DFT results

With r2SCAN+U, we obtain for Ca<sub>2</sub>Fe(BO<sub>3</sub>)<sub>2</sub> (C2/m) a d<sub>NN</sub>(B–O) of 1.35 angstrom, a d<sub>NN</sub>(Fe–O) of 2.09 angstrom and a d<sub>NN</sub>(Ca–O) of 2.43 angstrom.
Calculations on RhClF<sub>8</sub> (P-1) with r2SCAN+rVV10 yield a ΔH<sub>f</sub> of -1.25 eV/atom.
Calculations on C22H28N2O6 (P-1) with r2SCAN+rVV10 yield a hole effective mass along the a axis of 7.6 m_0 and a hole effective mass at 3° from the c* axis of 29 m_0.
With HSE06, we obtain for RaPuBr6 (R-3) a computed E<sub>gap</sub> of 2.10 eV.
With r2SCAN, we obtain for Ba6AgAu5 (Immm) a reflectivity (450 nm) of 41 %, a reflectivity (550 nm) of 32 %, a reflectivity (633 nm) of 37 % and a reflectivity (650 nm) of 39 %.
Calculations on Pt<sub>8</sub>B<sub>2</sub>P (C2/m) with r2SCAN yield a plasma frequency ω<sub>p</sub> of 3.88 eV, an rms band velocity at the Fermi level of 4.44 ×10⁵ m/s, an interconnect figure of merit ρλ of 16.3 ×10⁻¹⁶ Ω m², a smallest intraband plasma frequency of 3.42 eV, a maximum plasma frequency of 4.25 eV and a ρλ product along the best axis of 13.8 ×10⁻¹⁶ Ω m².
With r2SCAN+rVV10, we obtain for Ga2Br2Cl (P-1) an electron effective mass parallel to the layers of 0.88 m_0, a conduction-band density-of-states effective mass of 0.96 m_0, a conduction band effective density of states N<sub>c</sub> at room temperature of 2.4e+19 cm⁻³, an energy offset of the second conduction band from the first of 1.24 eV, a hole effective mass m<sub>p</sub>* of 0.76 m_0 and an in-plane hole effective mass m*<sub>h</sub>,∥ of 0.96 m_0.
Calculations on K<sub>3</sub>ZnIn<sub>3</sub>Br<sub>8</sub> (R-3m) with r2SCAN+rVV10 yield a ΔH<sub>f</sub> of -1.22 eV/atom.